DFT results

| compound | symmetry | system | method | remark | result |
|---|---|---|---|---|---|
| Sn3GeSi2N8 | Imm2 | +2.25% shear strain between [001] and [010] | PBEsol | - | directional harmonic mean hole mass ⟨1/m$_h$*⟩⁻¹ 0.828 m0; strain energy per atom 3.034 meV per atom; shear component of the stress tensor 3.928 GPa |
| rhombohedral Hf1 Mg1 Sb2 | R-3m | - | PET-OMAD-S (machine-learned potential) | without LO-TO splitting | highest phonon wavenumber at q = 0 (without LO–TO splitting) 192 cm⁻¹ |
| trigonal As3 Ga1 In2 | P3m1 | biaxially strained by +3% in the (0001) plane | PET-OMat-S+D3(BJ) (machine-learned potential) | - | mean atomic volume 27.9 Å³ per atom |
| orthorhombic Co1 Mg1 O2 | Pmn2$_1$ | biaxially strained by +2% in the (010) plane | rigid-ion Morse (force field) | - | mean atomic volume 12.2 Å³ per atom |
| orthorhombic Ag1 Au1 S1 | Cmcm | - | PBE | doubtful: it relaxed to a cell whose proportions differ from the given one's by over 8% | heat of formation 0.02 eV/atom |
| orthorhombic Nb1 Si4 Ti1 | F222 | - | PBEsol | - | electronic density of states near the Fermi level (within about 0.2 eV) 0.256 states/eV per atom |
| rhombohedral Ni1 Ru1 Si4 | R-3m | at p = 3 GPa | r2SCAN | - | mean atomic volume 13.7 Å³ per atom |
| trigonal Bi2 Hg1 Si1 | P3m1 | at the lattice parameters of CdSiBi$_2$ | PBE | - | electronic density of states near the Fermi level (within about 0.2 eV) 0.516 states/eV per atom; Fermi velocity averaged over the Fermi surface 4.596 10⁵ m/s |